Calculated properties

DFT (PBEsol) gives the band of the torsion of OH bonded to Ge (the higher in wavenumber of 2 such; one mode per cell) at the reacting site after the step O-H* + SiMe3(NMe2) → O-SiMe3* + HNMe2 on Ge(100)-2×1 saturated with one OH and one H per dimer (OH groups aligned on one side of the row) (1.3 nm² supercell) (remark: not checked against measurements; the product may have lower forms; rough, from few k-points) an infrared intensity (per cell, summed over both in-plane directions) of 71 km/mol.
rev-vdW-DF2 gives the band of the bend of OH bonded to two Hf (the 4th highest in wavenumber of 5 such; 2 modes per cell) on amorphous HfO2 with 6.7 OH per nm² (1.2 nm² cell) (remark: not checked against measurements; one small patch, and a learned potential made the glass) an infrared intensity (per cell, field normal to the surface) of 26 km/mol.
rev-vdW-DF2 predicts that the band of the in-plane vibration of H bonded to three Ru (4 modes per cell) at the reacting site after the step H2 → H* + H* (H2 dissociates at a bond to H) on clean Ru(0001) (1.0 nm² supercell) (remark: not checked against measurements; the product may have lower forms) has an infrared intensity (per cell, field normal to the surface) of 0.0 km/mol.
DFT (PBEsol) predicts that the band of the rock of NH2 bonded to two Si (one mode per cell) at the reacting site before the step N-MoCl4* + NH3 → N-MoCl3(NH2)* + HCl (earlier: MoCl5 binds at N-H and loses Cl as HCl; one surface proton had also moved) on β-Si3N4(0001) with 6.0 NH2 and 6.0 NH per nm² (1.5 nm² cell) (remark: not checked against measurements; less sure, as it couples to atoms that were held) has an infrared intensity (per cell, field normal to the surface) of 3.3 km/mol.
rev-vdW-DF2 predicts that the band of the symmetric C-H stretch of CH3 bonded to N (2 modes per cell) at the reacting site after the step SiMe3(NMe2) → SiMe3* + NMe2* on bare AlN(10-10) (0.9 nm² supercell) (remark: not checked against measurements; the product may have lower forms) has an infrared intensity (per cell, field normal to the surface) of 14 km/mol.
r2SCAN+rVV10 predicts that the band of the skeletal bend at Hf bonded to three Cl and two O (mixed with the torsion of OH bonded to Si; Hf-O stretch of OH bonded to two Hf; one mode per cell) at the reacting site after the step Hf-O-H* + HfCl4 → Hf-O-HfCl3* + HCl (earlier: HfCl4 binds at O-H and loses Cl as HCl, then H2O replaces the grafted group's Cl with OH, releasing HCl (three times)) on α-cristobalite SiO2(101) with a single-silanol density of 4.9 nm⁻² (1.6 nm² supercell) (remark: not checked against measurements; the product may have lower forms) has an infrared intensity (per cell, field normal to the surface) of 0.7 km/mol.
rev-vdW-DF2 gives the band of the O-H stretch of OH bonded to Al (one mode per cell) at the reacting site before the step O-H* + SiMe3(NMe2) → O-SiMe3* + HNMe2 on amorphous Al2O3 with 7.2 OH per nm² (1.1 nm² cell) (remark: not checked against measurements; one small patch, and a learned potential made the glass) an infrared intensity (per cell, field normal to the surface) of 5.3 km/mol.
DFT (PBEsol) predicts that the band of the twist of GeH2 bonded to two Si (mixed with the wag of GeH2 bonded to two Si; one mode per cell) at the reacting site before the step Cl* + H* → HCl(g) (with both atoms from the first of two neighbouring top atoms that aren't dimerised (SiH-Cl and GeH-H); each site atom also has an outer H) on Si(001)-(2×1):H surface (termination intact outside the sites involved) (2.4 nm² supercell) (remark: not checked against measurements) has an infrared intensity (per cell, field normal to the surface) of 0.0 km/mol.
DFT (PBEsol) gives the band of the bend of GeH bonded to two Ge and Si (2 modes per cell) at the reacting site after the step Si-H* + Hf(NMe2)4 → Si-Hf(NMe2)3* + HNMe2 on Si0.5Ge0.5(100)-(2×1):H (one H bonded to each dimer atom) (1.2 nm² supercell) (remark: not checked against measurements; one random arrangement of the alloy; the product may have lower forms) an infrared intensity (per cell, field normal to the surface) of 0.2 km/mol.
r2SCAN+rVV10 predicts that the band of the antisymmetric deformation of SiH3 bonded to Si (2 modes per cell) at the reacting site after the step SiH4(g) → SiH3* + H* (at the two atoms of one dimer (bare Si and bare Si)) on clean Si0.25Ge0.75(001)-2×1 (2.5 nm² cell) (remark: not checked against measurements; this method's intensities are noisy on Si and Ge, and weak ones by twofold or more; the product may have lower forms) has an infrared intensity (per cell, field normal to the surface) of 2.8 km/mol.